DFT results

compound, space group, system, method, result
HfZrC, Imma, (101)-oriented surface, r2SCAN, surface energy 2.37 J/m²
LiCa3RuO6, R-3c, -, HSE06 with independent particles, Abbe number on HSE06's bands 7.7; electronic permittivity by independent particles on HSE06's bands 4.46; absorption coefficient at 193 nm on HSE06's bands 34.36 per μm
FePtO4, Cmmm, -, PBEsol+DMFT at 600 K with no U on the anions, "daylight transmittance of a metal's 10 nm film by DMFT 47 %; weight of the conductivity under 0.5 eV by DMFT, as a share of the bands' 48 %; solar absorptance of a metal's flat surface by DMFT 69 %; absorption coefficient at 633 nm by DMFT 27.0 per μm; reflectance at 633 nm by DMFT 33 %; gap of the paramagnet in DMFT's optics 0.0 eV"
1T-niobium diselenide, -, -, r²SCAN+rVV10, net moment 0.00 μB per atom
BaCu2As4, Fddd, (013)-oriented surface, r2SCAN, surface energy 0.46 J/m²
Zr3AlO, Cmcm, -, "phonons alone in r²SCAN, at 300 K", "mean free path of electrons at 300 K in r2SCAN, with any correction for spin-orbit coupling 4.5 nm; phonon-limited resistivity at 300 K in r2SCAN, with any correction for spin-orbit coupling 38.37 μΩ cm"
CaTaN2, R-3m, -, r2SCAN, shear modulus 157.7 GPa; Young's modulus 380 GPa
La3Ga3Al2SnO14, P321, -, r²SCANh, volume 13.1 Å³ per atom